Within PBEsol, Bi substituting for Nb in ferroelectric LiNbO3 (R3c) (1 in 8) is found to have a substitution energy of 6.97 eV.
A nickel-for-magnesium substitution (NiMg) (site 1 of 2) in clinopyroxene MgGeO3 (1/8 substitution) was studied in r²SCAN+rVV10, where its substitution energy equals 3.93 eV.
A copper-for-iridium substitution (CuIr) in Sr2Ca6Ir (Fm-3m) (1/4 substitution) was studied in optB88-vdW (remark: doubtful: it includes the strain energy of another functional's geometry), where its substitution energy equals 1.05 eV.
Cu substituting for Mg in Ca2MgO3 (P-3m1) (1 in 4) was studied in r2SCAN, where its substitution energy equals 4.95 eV.
Within PBEsol, a magnesium-for-manganese substitution (MgMn) in Mn2Al (I4/mmm) (1/18 substitution) is found to have a substitution energy of 2.49 eV.
Within r²SCAN+SOC, a sulfur-for-antimony substitution (SSb) (site 4 of 6) in In5AlSb6 (P3m1) (1/18 substitution) (remark: doubtful: it includes the strain energy of another functional's geometry) is found to have a substitution energy of 0.22 eV.
Within PBEsol, Al substituting for Ge (4-fold site) in La2AgZn4Ge3 (C222) (1 in 9) is found to have a substitution energy of -0.01 eV.
A tantalum-for-calcium substitution (TaCa) in CaRh3Sn2 (P6mm) (1/6 substitution) was studied in PBEsol, where its substitution energy equals 1.82 eV.
Au substituting for Ni in Rb2NiAs2 (C2/c) (1 in 6) was studied in MACE-MPA-0 (machine-learned potential), where its substitution energy equals 0.37 eV.
A silicon-for-germanium substitution (SiGe) in wurtz-stannite Ag2CdGeS4 (1/4 substitution) was studied in PET-OMat-S (machine-learned potential), where its substitution energy equals -0.91 eV.
A hafnium-for-scandium substitution (Hf_Sc) (14-fold site) in Sc3VRu4 (P4/mmm) (1/12 substitution) was studied in PET-OMAD-S (machine-learned potential), where its substitution energy equals -0.49 eV.
A phosphorus-for-oxygen substitution (PO) in Y4In2O (P21/m) (1/4 substitution) was studied in r2SCAN, where its substitution energy equals 4.56 eV.
S substituting for P (site 3 of 4) in Ga2Al3P4Sb (Imm2) (1 in 12) was studied in TM (remark: doubtful: it includes the strain energy of another functional's geometry), where its substitution energy equals 0.26 eV.
Within r²SCAN+rVV10, Mo substituting for Ga in wurtzite GaAs (P63mc) (1 in 18) (remark: doubtful: it includes the strain energy of another functional's geometry) is found to have a substitution energy of 2.92 eV.
Within PBEsol, a hafnium-for-niobium substitution (HfNb) in Ba2FeNbO6 (P4/mmm) (1/4 substitution) (remark: not the ground state; doubtful) is found to have a substitution energy of -1.34 eV.
Tl substituting for Cd in AgCuCdSiS4 (I-4) (1 in 4) was studied in WC (remark: doubtful: it includes the strain energy of another functional's geometry), where its substitution energy equals 1.13 eV.
A ruthenium-for-silicon substitution (RuSi) in thortveitite-type Sc2Si2O7 (1/8 substitution) was studied in r2SCAN, where its substitution energy equals 7.51 eV.
A silver-for-tin substitution (AgSn) in SnTiNb2S8 (C2) (1/4 substitution) was studied in r²SCAN+D3(BJ), where its substitution energy equals 0.94 eV.
Ba substituting for K (12-fold site) in K8Na3Tl13 (R-3m) (1 in 8) was studied in r²SCAN+SOC, where its substitution energy equals -0.51 eV.
Within HSE06, an arsenic-for-tin substitution (AsSn) (site 3 of 3) in AuCu7Sn8 (P2/m) (1/16 substitution) is found to have a substitution energy of 0.30 eV.
Within r²SCAN+rVV10, P substituting for B in Sr2Pt6BSb (R-3m) (1 in 4) is found to have a substitution energy of 0.30 eV.
Ag substituting for Mg in MgZrIn6 (P4/mmm) (1 in 4) was studied in HSE06, where its substitution energy equals 0.51 eV.
Cd substituting for Sb in TiPd5Sb (P4/mmm) (1 in 4) was studied in PET-OMAD-S (machine-learned potential), where its substitution energy equals 0.71 eV.
A lanthanum-for-yttrium substitution (LaY) in YFeSi (P4/nmm) (1/8 substitution) was studied in PBEsol, where its substitution energy equals 0.40 eV.
Within r2SCAN, an indium-for-tin substitution (InSn) in ordered Sr0.5Ca0.5Pd2Sn (P-6m2) (1/8 substitution) is found to have a substitution energy of 0.17 eV.
Within PET-OMat-S (machine-learned potential), Re substituting for Ga in hexagonal InGaO3 (P63/mmc) (1 in 6) is found to have a substitution energy of 4.20 eV.
O substituting for C in TaMo4CN4 (P3m1) (1 in 4) was studied in r2SCAN, where its substitution energy equals -0.41 eV.
A lanthanum-for-yttrium substitution (LaY) in Y3BiO6 (R-3) (1/12 substitution) was studied in r2SCAN, where its substitution energy equals 0.46 eV.
Within PET-OMat-S (machine-learned potential), a tantalum-for-scandium substitution (TaSc) in ScNi2P2 (P-3m1) (1/6 substitution) is found to have a substitution energy of 1.50 eV.
Within N12, a tungsten-for-selenium substitution (WSe) in Rb2SeCl6 (Fm-3m) (1/4 substitution) (remark: doubtful: it includes the strain energy of another functional's geometry) is found to have a substitution energy of -1.79 eV.
An aluminum-for-gallium substitution (AlGa) in Hf4FeGa (P4/mcc) (1/4 substitution) was studied in r²SCAN+rVV10 (remark: doubtful: it includes the strain energy of another functional's geometry), where its substitution energy equals 0.48 eV.
Within BEEF-vdW, a boron-for-oxygen substitution (BO) (5-fold site) in Ca5Ir3O12 (P-62m) (1/24 substitution) (remark: doubtful: it includes the strain energy of another functional's geometry) is found to have a substitution energy of 6.02 eV.